First-principles data

HISS gives a regular near-interfacial C-C bond in SiO₂-on-4H-SiC model 4 (polar basal planes) (4H-SiC(0001) Si-face/SiO₂, interface no. 1, 1.1 Å on the semiconductor side) (remark: one site in one model; one charge is only metastable; the same calculation in HSE06 missed its lab check) an ε(0/-1) − E_VBM, 4H-SiC of 4.68 eV, an ε(0/-2) − E_VBM, 4H-SiC of 4.43 eV and an ε(-1/-2) − E_VBM, 4H-SiC of 4.19 eV.